orthorhombic Ag2 Co1 Sc3 (Cmmm, No. 65), +1.2% (001) biaxial strain by DFT (PBEsol) → cell volume per atom 17.9 Å³ per atom